First-principles data

Crystal	Space group	System	Theory	Smallest vertical energy difference, up to 5 eV, between the electron band and the next band near the conduction band edge in HSE06 [eV]
monoclinic Bi<sub>4</sub>Ga<sub>2</sub>O<sub>9</sub>	P2<sub>1</sub>/c	carriers: electrons	HSE06	0.10